{"compound": "perovskite SrZrO3 with 2 Ta for Zr and 1 Sr vacancy in 8 formula units", "system": "lowest arrangement found, stress-free, space group P1, pseudocubic axes a ≤ b ≤ c", "method": "r²SCAN+rVV10", "remark": "not checked against measurements", "lattice parameter a [angstrom]": 4.057, "lattice parameter b [angstrom]": 4.064, "lattice constant c [angstrom]": 4.077, "formula-unit volume [Å³]": 67.23, "⟨B–X–B⟩ angle (B = octahedral cation, X = bridging anion) [deg]": 159.5, "max. cell-angle deviation from 90° [deg]": 0.2}
{"compound": "defect complex of an oxygen vacancy and an added nitrogen atom near the a-HfO2/a-InGa3Zn2O8 heterointerface", "system": "2.5 Å into the a-InGa3Zn2O8 from interface 1", "method": "HSE", "remark": "one site in one model; includes a wider rearrangement of the stack; its depth differs with its charge; this method missed its lab check", "(+5/+4) charge transition level above the VBM of amorphous InGa3Zn2O8 [eV]": 1.00}
{"compound": "BAs (F-43m) with Si replacing 1.56% of the As atoms (5.7×10²⁰ cm⁻³)", "system": "neutral dopants arranged periodically, fixed undoped r2SCAN cell, without spin-orbit interaction", "method": "HSE06 on r²SCAN geometries", "remark": "not checked against measurements", "rigid-band EV − EF of the undoped host at the same hole density [eV]": 0.248, "N(EF) of the undoped host with rigid bands at the same hole concentration [per eV per cm³]": 3.6e+21}
{"compound": "baddeleyite (O2Zr)", "system": "Ta(Zr)–Cl(O), charge 0, spin 1, on the O site with 3 Zr at a mean 2.09 Å, about C1 symmetry, nucleus: O with 2 Zr at 2.05 to 2.08 Å and 1 Ta at 2.14 Å, 2.14 Å from the atom with the most spin", "method": "PBEsol on HSE06 geometries", "¹⁷O hyperfine coupling (Axx + Ayy + Azz)/3 [MHz]": 2.53, "¹⁷O dipolar hyperfine coupling T (A∥ = a_iso + 2T) [MHz]": 1.14, "¹⁷O quadrupole coupling constant [MHz]": -2.06, "∫(ρ↑ − ρ↓) dV over the atom's Voronoi cell [electrons]": 0.064}
{"compound": "amorphous indium-zinc oxide (5:1 In:Zn)", "system": "O atom (bonded to 4 In; 3.04 Å from the defect) at an O vacancy with one H 2.8 Å away (charge -1; as H on metal; the missing O was bonded to 2 In and 1 Zn; the metals nearest to the vacant site are In at 1.8 Å, Zn at 1.9 Å, In at 2.5 Å, Zn at 2.7 Å and In at 3.6 Å)", "method": "r²SCAN", "remark": "such values missed their lab check; a learned potential made the glass; it may ionize in a larger cell; metals trap two of the electrons, and in HSE06 such forms are almost never as stable as charge +1", "¹⁷O quadrupole coupling constant (C_Q) [MHz]": 4.02, "electric-field-gradient (EFG) asymmetry η": 0.58}
{"compound": "polar orthorhombic (Pca21) HfO2 with La on 6.25% of the cation sites and Ta on 6.25% of the cation sites", "system": "clamped to the polar phase's (001) plane at -2% biaxial strain, in its own lowest orientation, one quasi-random Hf28La2Ta2O64 cell", "method": "DFT-LDA", "remark": "not checked against measurements", "shortest edge length of the pseudo-cubic unit cell [angstrom]": 4.917, "intermediate-length cell edge in the pseudocubic setting [angstrom]": 5.099, "longest edge of the pseudocubic cell [angstrom]": 5.225}
{"compound": "monoclinic HfO2", "system": "La(Hf)–F(O), charge -1, spin 1/2, on the O site with 3 Hf at a mean 2.08 Å, about C1 symmetry, nucleus: Hf with 7 O at 2.05 to 2.23 Å, 3.36 Å from the atom with the most spin", "method": "DD-PBE0 on HSE06 geometries", "remark": "this charge is never the stable one", "∫(ρ↑ − ρ↓) dV over the atom's Voronoi cell [electrons]": 0.030}
{"compound": "gaseous ScH(NMe2)2", "system": "name: bis(dimethylamido)hydridoscandium", "method": "PBE0-D3(BJ)//ωB97X-D3(BJ)", "remark": "not checked against measurements", "vertical ionisation energy (VIE) [eV]": 7.60, "adiabatic ionization energy (AIE) [eV]": 7.30, "electron affinity (adiabatic) [eV]": 0.36, "vertical photodetachment energy of the anion [eV]": 0.60}
{"compound": "gaseous SnMe(OMe)", "system": "name: methoxo(methyl)tin", "method": "binary-encounter-Bethe (BEB) theory on G0W0 levels//ωB97X-D3(BJ)", "remark": "not checked against measurements", "70 eV total electron ionisation (EI) cross-section [Å²]": 12.7, "100 eV total electron ionisation (EI) cross-section [Å²]": 12.2, "200 eV total electron ionisation (EI) cross-section [Å²]": 9.46, "500 eV total electron ionisation (EI) cross-section [Å²]": 5.46, "1000 eV total electron ionisation (EI) cross-section [Å²]": 3.29}
{"compound": "amorphous SiO2 with 4.1 OH per nm²", "system": "reaction (O)2Si(SiCl3)Cl* + H2O → (O)2Si(SiCl3)(OH)* + HCl (co-reactant's ligand exchange; following O-H* + Si2Cl6 → O-Si(SiCl3)Cl2* + HCl and then O-H* + O-Si(SiCl3)Cl2* → (O)2Si(SiCl3)Cl* + HCl; the grafted Si is bonded to two O of the surface; SiCl3 = trichlorosilyl), 1.45 nm² cell", "method": "r²SCAN+rVV10", "remark": "one patch of a glass that a learned potential made", "TS bond length of the new H-Cl bond [angstrom]": 1.90, "TS bond length of the new Si-O bond [angstrom]": 1.77, "TS bond length of the scissile O-H bond [angstrom]": 1.02, "TS bond length of the scissile Si-Cl bond [angstrom]": 2.60}
{"compound": "PH3 adsorbed at the bare (110) facet of GaP", "system": "molecular adsorbate, areal density 0.80 nm⁻²", "method": "r²SCAN+rVV10", "shortest interfacial P-Ga bond, adsorbate P to substrate Ga [angstrom]": 2.48, "maximum adsorption-induced P–H bond length change [angstrom]": -0.013}
{"compound": "CHNH* → HCN* + H* step on Al-terminated D0₂₃-ZrAl3(110)", "method": "harmonic transition-state theory on optB88-vdW//rev-vdW-DF2", "remark": "the same calculation in rev-vdW-DF2 missed its lab check on barriers", "log10(kf/s⁻¹) at 200 °C": 2.1, "log10(kf/s⁻¹) at 300 °C": 4.1, "log10(kf/s⁻¹) at 400 °C": 5.5, "log₁₀(k_−1/s⁻¹), reverse step, per site with θ = 1 for each reacting adsorbate, T = 300 °C": 3.2}
{"compound": "diamond (C)", "system": "Mg(C)–Ge(C), total magnetic moment 1 μB for q = -1 and 0 μB for q = -2", "method": "r²SCAN + one-dimensional multiphonon theory with HSE06 coupling", "remark": "it has rearranged away from the named sites; the pair isn't bound at some charges; one charge would lose its carrier to a band; such values missed their lab check badly, and real capture can be far faster", "σn(T = 300 K) for direct multiphonon capture of an electron at a defect of charge -1 [cm²]": 1.8e-20}
{"compound": "rutile O2Sn", "system": "Mg(Sn), total magnetic moment 1 μB for q = -1 and 0 μB for q = -2", "method": "DD-r²SCAN + one-dimensional multiphonon theory with HSE06 coupling", "remark": "the carrier changes its orbital on the way; other routes probably dominate; such values missed their lab check badly, and real capture can be far faster", "σn(T = 300 K) for direct multiphonon capture of an electron at a defect of charge -1 [cm²]": 2.9e-22}
{"compound": "reaction AlH(CH3)2* → AlH(CH3)* + CH3* on Al-terminated RuAl(100) precovered with 1.9 dmbd per nm²", "system": "1.61 nm² cell, dmbd: 2,3-dimethylbutadiene", "method": "harmonic transition-state theory on RPBE//rev-vdW-DF2", "remark": "the program warned about an electronic state", "log₁₀(k_−1/s⁻¹), reverse step, per site with θ = 1 for each reacting adsorbate, T = 300 °C": 3.2}
{"compound": "trigonal FOY", "system": "Rh(Y)", "method": "HSE", "dNN(Rh–O) at q = -3 [angstrom]": 2.10, "rhodium displacement from the lattice site in the -3 charge state [angstrom]": 1.17, "dNN(Rh–O) at q = -4 [angstrom]": 2.06, "rhodium displacement from the lattice site in the -4 charge state [angstrom]": 1.22}
{"compound": "the gas-phase ligand exchange Nb(N(CH3)2)5 + Al(CH3)3 → Nb(N(CH3)2)4(CH3) + Al(N(CH3)2)(CH3)2", "method": "ωB97X-D3(BJ)", "ΔSr(T = 298 K, P = 1 bar) [J/(mol K)]": 21.7, "zero-point vibrational energy contribution to the heat of reaction [kJ mol⁻¹]": 2.3}
{"compound": "HfSiO4", "space_group": "I41/amd", "system": "P on Si's site next to Ti on Hf's site, charge 0, spin 1/2, about C2v symmetry, nucleus: P with 4 O at 1.52 to 1.56 Å, part of the defect, 3.22 Å from the atom with the most spin", "method": "PBEsol on HSE06 geometries", "remark": "the isotropic part lacks core polarization; in a test radical the isotropic part was over 25% off the all-electron value", "A_iso(³¹P) [MHz]": -0.03, "axial hyperfine parameter b of phosphorus-31 (with A∥ = a + 2b) [MHz]": -1.33}
{"compound": "a-In–Ga–Zn–O with cation ratio In:Ga:Zn = 1:2:1", "system": "O atom (bonded to 2 In and 1 Ga; 2.58 Å from the defect) at interstitial H (charge +1; as a hydroxyl; nearest metals Ga at 2.4 Å, Ga at 2.5 Å, In at 2.6 Å, Ga at 2.7 Å and In at 3.0 Å)", "method": "r²SCAN", "remark": "not checked against measurements; a learned potential made the glass; without the cell's charged background, about 0.2 eV higher per unit of positive charge; with the core hole its sign may differ", "ΔEB(O 1s, initial state) with respect to the pristine-film O average [eV]": 0.32, "initial-state chemical shift of the O 1s XPS binding energy from the same atom's defect-free value [eV]": 0.13}
{"compound": "anatase O2Ti", "system": "Ni(Ti), charge -2, spin 1, about D2d symmetry, nucleus: Ti with 6 O at 1.86 to 2.03 Å, 2.99 Å from the atom with the most spin, mean of 4 alike", "method": "DD-PBE0 on HSE06 geometries", "∫(ρ↑ − ρ↓) dV over the atom's Voronoi cell [electrons]": 0.002}
{"compound": "zinc-blende AsGa", "system": "H(i)–O(As), charge +2, Cs symmetry, local vibrational mode: the 3rd highest of 5, a bend or wag of H across its bond to O", "method": "r²SCAN", "H→D isotope shift of the defect's harmonic vibrational frequency [cm⁻¹]": -120.2, "ratio of harmonic wavenumbers before and after replacing the H atom in the defect with deuterium": 1.292, "Δω_harm (¹⁶O → ¹⁸O at the defect O) [cm⁻¹]": -4.9}
{"compound": "4H-CSi", "system": "F(i)–S(C), 4H polytype, charge 0, spin 1/2, on the hexagonal site of C, about Cs symmetry, nucleus: S with 4 Si at 2.16 to 2.25 Å and 1 F at 2.26 Å, part of the defect, 2.16 Å from the atom with the most spin", "method": "PBEsol on HSE06 geometries", "remark": "probably depends on the cell's size; a mean over unlike nuclei or directions; the isotropic part lacks core polarization", "isotropic component of the sulfur-33 hyperfine interaction [MHz]": 51.1, "anisotropic ³³S hyperfine parameter b (A∥ = a + 2b) [MHz]": 1.69}
{"compound": "transition state 2 of the aqueous H3O⁺ acid hydrolysis cleaving Ge-O in Ge(OGeH3)(OH)2-OGeH3, a cluster representing GeO2", "system": "3 further explicit waters, etchant at 1 mol/L, associative path; at this point: H transfer", "method": "ωB97M-V/SMD//B3LYP-D4", "Ge–O(leaving group) Wiberg bond index": 0.37, "charge of the central Ge in Knizia's intrinsic atomic orbital scheme [e]": 1.74, "IAO-derived partial atomic charge on the O being displaced [e]": -0.76}
{"compound": "an adlayer of NH2 on Al-terminated NiAl(100)", "system": "1.0 nm² cell", "method": "rev-vdW-DF2", "WF at 1.0 per nm² [eV]": 3.86, "average net Bader charge on each adsorbate at 1.0 nm^-2 [e]": -0.89, "WF at 4.0 per nm² [eV]": 2.97, "average net Bader charge on each adsorbate at 4.0 nm^-2 [e]": -0.91, "WF at 6.0 per nm² [eV]": 2.71, "average net Bader charge on each adsorbate at 6.0 nm^-2 [e]": -0.91}
{"compound": "a-In–Ga–Zn–O with cation ratio In:Ga:Zn = 2:3:1", "system": "O atom (bonded to 1 In and 2 Ga; to 2 In and 1 Ga without the defect; 3.57 Å from the defect) at an O vacancy (charge +2; the missing O was bonded to 1 In and 2 Ga; nearest metals In at 1.9 Å, Ga at 2.5 Å, Ga at 2.6 Å, Ga at 3.0 Å and Ga at 3.3 Å)", "method": "HSE06 on r²SCAN geometries", "remark": "such values missed their lab check; a learned potential made the glass", "¹⁷O quadrupole coupling constant (C_Q) [MHz]": 6.16}
{"compound": "amorphous gallium-zinc oxide (1:1 Ga:Zn)", "system": "O atom (neighbours Ga at 1.81 Å (which has 4 O), Zn at 1.93 Å (4 O), Zn at 1.98 Å (5 O); 3.11 Å from the defect) at an O vacancy holding one H (charge -1; as H on metal; the missing O was bonded to 2 Ga and 1 Zn; nearest metals Zn at 1.7 Å, Ga at 1.9 Å, Zn at 2.5 Å, Zn at 3.0 Å and Ga at 3.1 Å)", "method": "HSE06 on r²SCAN geometries", "remark": "such values missed their lab check; a learned potential made the glass; metals trap two of the electrons; includes a lasting rearrangement of the glass", "¹⁷O quadrupole coupling constant (C_Q) [MHz]": 4.37, "electric-field-gradient (EFG) asymmetry η": 0.45}
{"compound": "O3* → O2* + O* on Rh(211) precovered with 2.8 CH2CHCH2/nm²", "system": "slab cell with a surface area of 1.07 nm²", "method": "harmonic transition-state theory on r²SCAN+rVV10//rev-vdW-DF2", "remark": "the same calculation in rev-vdW-DF2 missed its lab check on clean surfaces' barriers; the layer rearranges into a higher form than its reference, and a lower one may exist; no saddle, as the path falls straight to the products; the slab's lower magnetic state isn't used", "log₁₀(k_−1/s⁻¹), reverse step, per site with θ = 1 for each reacting adsorbate, T = 300 °C": -9.2, "log10 of the reactive sticking coefficient at 300 °C, neglecting site blocking by the layer": 0.0}
{"compound": "dissociation of adsorbed CCHCHCHCC to adsorbed CHCHCHC and C2 on Si-terminated TiSi(210) (lattice constants b < c < a)", "method": "RPBE//rev-vdW-DF2", "remark": "not checked against measurements", "reaction energy E_rxn, non-interacting separate adsorbates [eV]": 0.21}
{"compound": "restructured bare β-Si3N4(0001) surface", "system": "one impact of a neutral 25 eV Ar atom, incidence along the surface normal, impact parameter 0.67 Å with respect to N at 0.5 Å depth and 1.64 Å with respect to Si at 0.9 Å depth, surface temperature 0 K, depth counted downward from the top host atom", "method": "r²SCAN molecular dynamics", "remark": "one trajectory, not a mean", "Ek(projectile) at t = 42 fs [eV]": 5.51, "Ek(projectile) at t = 55.1 fs [eV]": 4.16, "Ek(projectile) at t = 116.8 fs [eV]": 0.75, "Ek(projectile) at t = 167.3 fs [eV]": 2.20, "Ek(projectile) at t = 220.2 fs [eV]": 3.44, "Ek(projectile) at t = 253.4 fs [eV]": 3.45}
{"compound": "O on an interstitial site of the Al-terminated θ-CuAl2(001) / Ta-terminated WC-type TaN(0001) coincidence interface", "system": "area per solute 1.08 nm², supercell with 3:15 surface cells, rotation angle 15°, in-plane strains in TaN of 0.1% and -3.7%", "method": "GGA-PBEsol", "remark": "the same calculation in r2SCAN missed its lab check; an idealized interface, with no sites tried inside the TaN; the conductor would break within itself first; the fracture surfaces are metastable", "ΔW_sep per solute atom (Rice-Wang), solute on the TaN fracture surface, negative for embrittlement [eV]": -1.01}
{"compound": "Ru-Ti compound RuTi", "space_group": "Pm-3m, #221", "system": "solute Sb atoms, rich limits from the elemental reference phases or the onset of spontaneous vacancy formation, neglecting secondary compound phases", "method": "PBEsol on r²SCAN geometries", "remark": "the same calculation in r2SCAN missed its lab check; this route is in doubt", "equilibrium activation energy Q for diffusion via Ru vacancies in the Ru-rich limit, measured from its lowest-energy site [eV]": 9.13, "Ti-rich equilibrium activation enthalpy of diffusion via V_Ru, with its most stable site as the zero of energy [eV]": 5.15}
{"compound": "the reaction NH* + O* → OH* + N* on Hf/N-terminated HfN(100)", "method": "r²SCAN+rVV10//rev-vdW-DF2", "remark": "not checked against measurements", "reaction energy E_rxn, non-interacting separate adsorbates [eV]": 0.80}